First-principles data

r2SCAN meta-GGA predicts that amorphous Al40.5Si34.5Y15Ti10 oxide (remark: a learned potential made the glass) has a formation energy per atom of -3.143 eV atom⁻¹.

r²SCAN+rVV10 gives silicon-antimony-tellurium-sulfur glass (6 at.% Si, 11 at.% Sb, 65 at.% Te and 18 at.% S) (remark: a learned potential made the glass) a density of 5.054 g cm⁻³, a tensile modulus of 17.8 GPa, a mean coordination number of 2.38, a bond length averaged over all bonds of 2.672 Å and a formation energy per atom of -0.0606 eV atom⁻¹.

r2SCAN meta-GGA predicts that La-Ta-Nb-O glass (cation ratio La:Ta:Nb = 50:26:24) (remark: a learned potential made the glass) has a static relative permittivity εr of 22.1.

r2SCAN meta-GGA predicts that glassy iron-cobalt-tantalum-boron (54 at.% Fe, 18 at.% Co, 8 at.% Ta and 20 at.% B) (remark: a learned potential made the glass) has a density of 8.759 g cm⁻³, a mean coordination number of 12.1, a bond length averaged over all bonds of 2.483 Å and a formation energy per atom of 0.0230 eV atom⁻¹.

r²SCAN+rVV10 gives Zn-Si-W-Ge-O glass (cation ratio Zn:Si:W:Ge = 50:20:20:10) (remark: a learned potential made the glass) a density of 5.007 g cm⁻³, a tensile modulus of 61.8 GPa, an average cation coordination number of 4.37, a bond length averaged over all bonds of 1.861 Å and a formation energy per atom of -2.11 eV atom⁻¹.

r²SCAN+rVV10 gives gallium-germanium-antimony-sulfur glass (10 at.% Ga, 18 at.% Ge, 32 at.% Sb and 40 at.% S) (remark: a learned potential made the glass) a density of 4.504 g cm⁻³, a tensile modulus of 34.1 GPa, a mean coordination number of 3.01, a bond length averaged over all bonds of 2.513 Å and a formation energy per atom of -0.210 eV atom⁻¹.

r²SCAN+rVV10 gives Zn-Ga-W-O glass (cation ratio Zn:Ga:W = 71:15:14) (remark: a learned potential made the glass) a density of 5.885 g cm⁻³, a tensile modulus of 85.9 GPa, an average cation coordination number of 4.43, a bond length averaged over all bonds of 1.949 Å and a formation energy per atom of -1.80 eV atom⁻¹.

r²SCAN+rVV10 gives amorphous Ta56Hf27La12Ge5 oxide (remark: a learned potential made the glass) a density of 7.801 g cm⁻³, a tensile modulus of 99.0 GPa, an average cation coordination number of 6.03, a bond length averaged over all bonds of 2.078 Å and a formation energy per atom of -3.24 eV atom⁻¹.

r²SCAN+rVV10 predicts that germanium-tellurium-selenium glass (25 at.% Ge, 39 at.% Te and 36 at.% Se) (remark: a learned potential made the glass) has a density of 4.834 g cm⁻³, a tensile modulus of 17.7 GPa, a mean coordination number of 2.53, a bond length averaged over all bonds of 2.526 Å and a formation energy per atom of -0.0694 eV atom⁻¹.

r²SCAN+rVV10 gives germanium-tellurium-sulfur glass (50 at.% Ge, 23 at.% Te and 27 at.% S) (remark: a learned potential made the glass) a density of 4.611 g cm⁻³, a tensile modulus of 32.0 GPa, a mean coordination number of 2.97, a bond length averaged over all bonds of 2.524 Å and a formation energy per atom of -0.0553 eV atom⁻¹.

r²SCAN+rVV10 gives Hf32.7Zr5.8O30.8N30.8 glass (remark: a learned potential made the glass) a density of 9.385 g cm⁻³, a tensile modulus of 160 GPa, an average cation coordination number of 5.91, a bond length averaged over all bonds of 2.140 Å and a formation energy per atom of -2.68 eV atom⁻¹.

r²SCAN with HSE06's shift gives Si21.4B11.7Al4.5O53.1N9.4 glass (remark: a learned potential made the glass) a calculated Tauc bandgap Eg of 6.04 eV and a n (λ = 633 nm) of 1.557.

r2SCAN meta-GGA gives glassy calcium-zirconium-copper-lanthanum (70 at.% Ca, 20 at.% Zr, 5 at.% Cu and 5 at.% La) (remark: a learned potential made the glass) a density of 2.504 g cm⁻³, a mean coordination number of 12.2, a bond length averaged over all bonds of 3.728 Å and a formation energy per atom of 0.139 eV atom⁻¹.

r²SCAN+rVV10 predicts that antimony-tellurium-selenium glass (5 at.% Sb, 45 at.% Te and 50 at.% Se) (remark: a learned potential made the glass) has a density of 5.202 g cm⁻³, a tensile modulus of 17.1 GPa, a mean coordination number of 2.25 and a formation energy per atom of 0.0753 eV atom⁻¹.

r²SCAN+rVV10 gives tin-germanium-arsenic-selenium glass (6 at.% Sn, 15 at.% Ge, 13 at.% As and 66 at.% Se) (remark: a learned potential made the glass) a density of 4.344 g cm⁻³, a tensile modulus of 14.5 GPa, a mean coordination number of 2.56, a bond length averaged over all bonds of 2.428 Å and a formation energy per atom of -0.155 eV atom⁻¹.

r²SCAN with HSE06's shift predicts that amorphous Ga25Si15Se60 (remark: a learned potential made the glass) has a n (λ = 1550 nm) of 2.444.

r2SCAN meta-GGA predicts that glassy iron-cobalt-tantalum-boron (45 at.% Fe, 17 at.% Co, 8 at.% Ta and 30 at.% B) (remark: a learned potential made the glass) has a density of 8.669 g cm⁻³, a mean coordination number of 11.9, a bond length averaged over all bonds of 2.438 Å and a formation energy per atom of -0.0532 eV atom⁻¹.

r²SCAN+rVV10 gives germanium-tellurium-selenium glass (21 at.% Ge, 50 at.% Te and 29 at.% Se) (remark: a learned potential made the glass) a density of 4.989 g cm⁻³, a tensile modulus of 16.7 GPa, a mean coordination number of 2.48, a bond length averaged over all bonds of 2.571 Å and a formation energy per atom of -0.0280 eV atom⁻¹.

r2SCAN meta-GGA predicts that amorphous Co64Ni15B14Ge7 (remark: a learned potential made the glass) has a density of 8.493 g cm⁻³, a mean coordination number of 12.0, a bond length averaged over all bonds of 2.436 Å and a formation energy per atom of 0.0458 eV atom⁻¹.

r²SCAN with HSE06's shift gives germanium-antimony-selenium glass (28 at.% Ge, 42 at.% Sb and 30 at.% Se) (remark: a learned potential made the glass; this method failed a lab check: Tauc gap, between like materials) a calculated Tauc bandgap Eg of 0.264 eV.

r2SCAN meta-GGA predicts that glassy Ni5Ta2B3 (remark: a learned potential made the glass) has a density of 10.83 g cm⁻³, a bond length averaged over all bonds of 2.442 Å and a formation energy per atom of -0.250 eV atom⁻¹.

HSE06 hybrid DFT predicts that germanium-silicon-arsenic-sulfur glass (25 at.% Ge, 10 at.% Si, 24 at.% As and 41 at.% S) (remark: a learned potential made the glass) has a calculated electronic band gap ignoring tail states of 2.25 eV.

r2SCAN meta-GGA predicts that B23.3Al16.8Ca6.5O26.7N26.7 glass (remark: a learned potential made the glass) has a static relative permittivity εr of 7.80.

r2SCAN meta-GGA gives Si-K-Mg-O glass (cation ratio Si:K:Mg = 61:30:9) (remark: a learned potential made the glass) a static relative permittivity εr of 5.81.

r2SCAN meta-GGA gives Hf22.7Sc10.3Al8.3O29.3N29.3 glass (remark: a learned potential made the glass) a static relative permittivity εr of 20.5.

HSE06 hybrid DFT predicts that amorphous Si45La36Al19 oxynitride with 20% N (remark: a learned potential made the glass) has a calculated band gap including tail states of 4.45 eV.

r2SCAN meta-GGA predicts that tungsten-boron-nitrogen glass (63 at.% W, 27 at.% B and 10 at.% N) (remark: a learned potential made the glass) has a density of 15.81 g cm⁻³, a mean coordination number of 10.8, a bond length averaged over all bonds of 2.608 Å and a formation energy per atom of 0.0600 eV atom⁻¹.

r2SCAN meta-GGA gives silicon-tellurium glass (28 at.% Si and 72 at.% Te) (remark: a learned potential made the glass) a static relative permittivity εr of 10.6.

r²SCAN+rVV10 gives Ga-Ge-W-O glass (cation ratio Ga:Ge:W = 51:29:20) (remark: a learned potential made the glass) a density of 4.854 g cm⁻³, a tensile modulus of 58.4 GPa, an average cation coordination number of 4.43, a bond length averaged over all bonds of 1.833 Å and a formation energy per atom of -1.95 eV atom⁻¹.

r²SCAN with HSE06's shift gives B-Si-P-O glass (cation ratio B:Si:P = 69:26:5) (remark: a learned potential made the glass) a calculated Tauc bandgap Eg of 7.90 eV and a n (λ = 633 nm) of 1.483.

r²SCAN+rVV10 gives Zr34O62N4 glass (remark: a learned potential made the glass) a density of 5.545 g cm⁻³, a tensile modulus of 143 GPa, an average cation coordination number of 6.55, a bond length averaged over all bonds of 2.146 Å and a formation energy per atom of -3.52 eV atom⁻¹.

r2SCAN meta-GGA gives glassy iron-chromium-boron-carbon (66 at.% Fe, 8 at.% Cr, 17 at.% B and 9 at.% C) (remark: a learned potential made the glass) a density of 7.149 g cm⁻³, a mean coordination number of 11.7, a bond length averaged over all bonds of 2.443 Å and a formation energy per atom of 0.119 eV atom⁻¹.